Calculated properties

Formula & Space group & System & Method & Result \\
\hline
CuNi2CrO6 & P2_1/m, #11 & - & r²SCAN+U & largest atomic magnetic moment 1.64 μB; volume magnetization μ_0M 0.11 T; magnitude of the spin polarization at the Fermi level 100 %; min(E_non-FM) − E_FM -37 meV per magnetic atom \\
CrBO3 & R-3c & - & r²SCAN+U & crystallographic density D_x 4.24 g cm⁻³; energy relative to competing phases -46 meV per atom \\
SrCaScO3Cl & P4/nmm & (001) surface & r²SCAN+rVV10 & ionization potential (IP) 6.91 eV \\
La7Bi2Br6 & Fm-3m, #225 & - & HSEsol & crystallographic density D_x 6.55 g cm⁻³; energy relative to competing phases 154 meV per atom \\
Pa5Se4S & R-3m & no spin & DFT-r2SCAN & bulk modulus 120 GPa \\
BaSrLaSc2AlO8 & Pc, #7 & - & the RPA on formation and cohesion (on r²SCAN's orbitals) & RPA formation energy -3.54 eV/atom \\
Mg5P2Te2 & P-3m1, #164 & - & r²SCAN+rVV10 & crystallographic density D_x 3.64 g cm⁻³; energy relative to competing phases 27 meV per atom; atomization energy per atom 3.23 eV/atom \\
(331) Cs2MnCl6 surface & Fm-3m, #225 & - & r²SCAN+U+rVV10 & surface energy per unit area 0.21 J/m2 \\
W6Ge & Cmcm, #63 & - & DFT-r2SCAN & net spin moment 0.00 μB/atom \\
Zn3SnSe5 & C222_1, #20 & compare: mixture & BEEF-vdW & formation energy calculated with the BEEF-vdW functional -0.587 eV/atom; standard deviation σ_BEEF of the formation energy E_f 0.049 eV/atom; spread of ΔE = E − E(competing-phase mixture) 22 meV per atom; fraction of the ensemble in which it is lower in energy than the mixture of competing phases 40 % \\
Nb5B2N2 & Cmmm, #65 & - & DFT-r2SCAN & volume 12.1 Å3/atom \\
ScFe & P6/mmm, #191 & - & DFT-r2SCAN & formation energy from the elements 0.17 eV/atom \\